CaCd2P2 in P-3m1, P-site As (As(P)), on 1 of 12 sublattice sites; PBE+D3(BJ) (remark: doubtful: it includes the strain energy of another functional's geometry); energy of substitution: 0.04 eV
A15 Mo3Al in Pm-3n, Ge substituting for Al, 1 in 8; RPBE (remark: doubtful: it includes the strain energy of another functional's geometry); energy of substitution: 0.33 eV
SiC in Pmma, P substituting for Si (next to 4 C), 1 in 16; PET-OMat-S (machine-learned potential); energy of substitution: 1.52 eV
Tl3NbSe4 in I-43m, Nb-site Ta (Ta(Nb)), on 1 of 4 sublattice sites; PBE; energy of substitution: -0.01 eV
ordered PtS0.75Se1.25 in P3m1, S-site Cl (Cl(S)) (site 1 of 3), on 1 of 9 sublattice sites; vdW-DF-C09 (remark: doubtful: it includes the strain energy of another functional's geometry); energy of substitution: 0.47 eV
Sc2Ge2Te5 in P-3m1, P substituting for Te (next to 3 Sc), 1 in 20; PET-OMat-S (machine-learned potential) (remark: doubtful: it includes the strain energy of another functional's geometry); energy of substitution: 0.98 eV
TaMoS3Se in P3m1, S-site P (P(S)) (site 1 of 3), on 1 of 12 sublattice sites; PBE+D3(BJ); energy of substitution: 2.16 eV
TiNbRu2 in Fm-3m, Ru-site Ag (Ag(Ru)), on 1 of 16 sublattice sites; SevenNet-0 (machine-learned potential); energy of substitution: 2.08 eV
ordered Sc0.75In0.25N in C2/m, In-site Al (Al(In)), on 1 of 4 sublattice sites; PBEsol; energy of substitution: -2.47 eV
CdZn5STe5 in P3m1, Cd-site Al (Al(Cd)), on 1 of 4 sublattice sites; PBEsol; energy of substitution: 0.61 eV
NiCu2 in Fm-3m, Ni-site Mn (Mn(Ni)), on 1 of 8 sublattice sites; PET-OMat-S+D3(BJ) (machine-learned potential); energy of substitution: 0.43 eV
InGa2AlAs4 in R3m, Sb substituting for As (next to 4 Ga), 1 in 16; PET-MAD-S 1.6+D3(BJ) (machine-learned potential); energy of substitution: 0.54 eV
ordered W0.5Mo0.5SSe in P3m1, W-site Fe (Fe(W)), on 1 of 4 sublattice sites; vdW-DF-C09 (remark: doubtful: it includes the strain energy of another functional's geometry); energy of substitution: 2.18 eV
LiFeP in P4/nmm, Fe-site Ni (Ni(Fe)), on 1 of 8 sublattice sites; PBE (remark: doubtful: it includes the strain energy of another functional's geometry); energy of substitution: -0.30 eV
Pb3S2Se in I4/mmm, Se-site Bi (Bi(Se)), on 1 of 5 sublattice sites; r²SCAN+rVV10 (remark: doubtful); energy of substitution: 2.56 eV
HfTiSi2 in P21/m, As substituting for Si (next to 4 Hf, 2 Si and 3 Ti), 1 in 16; PBE; energy of substitution: 0.48 eV